First-principles data

optB88-vdW run on hexagonal Sn2Zn3Au2 (P63/mmc), Cu-on-Au substitution (Cu_{Au}) (11-fold site), 1 in 12 (remark: doubtful: it includes the strain energy of another functional's geometry) finished: substitution energy = 0.35 eV
r2SCAN+rVV10 run on Sc6Al2O (Fm-3m), S substituting for O, 1 in 4 finished: substitution energy = 3.29 eV
r2SCAN meta-GGA run on CaO, Ag-on-Ca substitution (Ag_{Ca}), 1 in 27 finished: substitution energy = 6.58 eV
DFT (PBEsol) run on tetragonal IrTaHf2 (P4/mmm), Ni-on-Ir substitution (Ni_{Ir}), 1 in 8 finished: substitution energy = 0.89 eV
DFT (PBEsol) run on SnInTe, Sb-on-Sn substitution (Sb_{Sn}) in a sheet, 1 in 8 finished: substitution energy = 0.47 eV
r2SCAN meta-GGA run on rhombohedral RuBi2CaO6 (R3), Pb-on-Bi substitution (Pb_{Bi}) (site 1 of 2), 1 in 6 (remark: doubtful: the reference from which the result counts may be unsound) finished: substitution energy = -0.48 eV
r2SCAN meta-GGA run on monoclinic ordered Sr4.5Ca0.5Si3 (C2/m), Ba-on-Sr substitution (Ba_{Sr}) (4-fold site), 1 in 18 finished: substitution energy = 0.31 eV
r2SCAN meta-GGA run on orthorhombic CrSbS3 (Pnma), Br-on-S substitution (Br_{S}) (next to 2 Cr and 1 Sb), 1 in 24 finished: substitution energy = 0.37 eV
DFT (PBEsol) run on rhombohedral InTi3N (R-3m), S-on-N substitution (S_{N}), 1 in 7 (remark: doubtful) finished: substitution energy = 1.81 eV
DFT (PBEsol) run on hexagonal Ga2Pd4ZrSc (P-6m2), Au-on-Pd substitution (Au_{Pd}) (next to 3 Ga, 4 Pd, 3 Sc and 1 Zr), 1 in 16 finished: substitution energy = 0.34 eV
r2SCAN meta-GGA run on orthorhombic Sn3AgRh4La2 (C222), Pb-on-Sn substitution (Pb_{Sn}) (8-fold site), 1 in 9 finished: substitution energy = 0.55 eV
r2SCAN meta-GGA run on B1 ScN, Pd-on-Sc substitution (Pd_{Sc}), 1 in 16 finished: substitution energy = 6.56 eV
DFT (PBEsol) run on pyrite-type SnO2 (Pa-3), Si substituting for O, 1 in 16 finished: substitution energy = 5.25 eV
r2SCAN meta-GGA run on monoclinic Au6La5Sr (C2/m), Pt-on-Au substitution (Pt_{Au}) (next to 6 Au, 6 La and 2 Sr), 1 in 18 finished: substitution energy = -0.55 eV
MACE-MPA-0+D3(BJ) (machine-learned potential) run on half-Heusler TiPtGe (F-43m), Rh substituting for Ti, 1 in 8 finished: substitution energy = 2.58 eV
MACE-MPA-0 (machine-learned potential) run on Ba2TaRuO6 (Fm-3m), In substituting for Ta, 1 in 4 finished: substitution energy = 5.59 eV
r2SCAN meta-GGA run on triclinic In4Pd5Pt4 (P-1), Ga-on-In substitution (Ga_{In}), 1 in 8 finished: substitution energy = -0.04 eV
rev-vdW-DF2 run on rhombohedral Al6Ge5 (R-3c), Mo-on-Al substitution (Mo_{Al}), 1 in 24 (remark: doubtful: it includes the strain energy of another functional's geometry) finished: substitution energy = 2.19 eV
SevenNet-0 (machine-learned potential) run on monoclinic Al4SrO7 (C2/c), As-on-O substitution (As_{O}) (site 1 of 4), 1 in 28 finished: substitution energy = 7.40 eV
DFT (PBEsol) run on V3Ga2N (P4132), O substituting for N, 1 in 4 finished: substitution energy = -0.90 eV
r2SCAN+rVV10 run on rhombohedral Sb2Se2Te (R-3m), vanadium-on-Sb substitution, 1 in 14 (remark: doubtful) finished: substitution energy = -1.26 eV
r2SCAN meta-GGA run on A15 V3Sb, Bi-on-Sb substitution (Bi_{Sb}), 1 in 8 finished: substitution energy = 1.52 eV
HSE06 hybrid DFT run on monoclinic Ga2Ag3Sc2 (C2/m), Hg-on-Ga substitution (Hg_{Ga}), 1 in 8 finished: substitution energy = 0.77 eV
HSE06 hybrid DFT run on cubic AgFr2AsBr6 (Fm-3m), Cs-on-Fr substitution (Cs_{Fr}), 1 in 8 finished: substitution energy = -0.15 eV